Calculated properties

a-InGaZnO4 obtained at a quenching rate of 270 K ps⁻¹, O atom (bonded to 3 Zn; 3.12 Å from the defect) at interstitial H (charge +1; as a hydroxyl; nearest metals Zn at 2.4 Å, Zn at 2.6 Å, In at 2.7 Å, Ga at 3.0 Å and In at 3.0 Å) by r²SCAN (remark: such values missed their lab check; a learned potential made the glass; includes a lasting rearrangement of the glass) => ¹⁷O quadrupole coupling C_Q (eQV_zz/h) 4.85 MHz, quadrupolar asymmetry parameter η_Q 0.21